Computed values

Q: What does LAK give for ordered TaW1.5Mo0.5 (space group No. 35)?
A: The computed VBM–CBM gap is 0.0 eV.

Q: What does DFT-HSE06 give for MoSeTe (space group No. 187) ([1-100] axis strained uniaxially by +2.25%)?
A: The computed VBM–CBM gap is 0.8 eV.

Q: What does DFT (LDA) give for a sheet of PbSe?
A: The computed VBM–CBM gap is 2.2 eV.

Q: What does DFT-PBE give for PdAuAgIn intermetallic (space group No. 216) ((111) in-plane biaxial strain of +1.5%)?
A: The computed VBM–CBM gap is 0.0 eV.

Q: What does PBE+D3(BJ) give for magnesium zinc cadmium oxide (Mg4ZnCdO6) (space group No. 6) ((001) in-plane biaxial strain of -1%)?
A: The computed VBM–CBM gap is 2.6 eV.

Q: What does DFT-PBEsol give for strontium lead titanium oxide (SrPbTi2O6) (space group No. 99) (P4mm chemical order, 33% hetero-pairs)?
A: The computed VBM–CBM gap is 1.9 eV.
Experiment gives Pb0.5Sr0.5TiO3 (alloy) an optical gap of 3.55 eV (film).

Q: What does GW (G0W0 from PBEsol) give for CsBa2PI2 (space group No. 187) ([0001]–[11-20] shear strain: +3.38%)?
A: The computed VBM–CBM gap is 2.0 eV.

Task: estimate the DFT-r2SCAN result for Al5B2P7 (space group R3m).
Answer: computed VBM–CBM gap 1.4 eV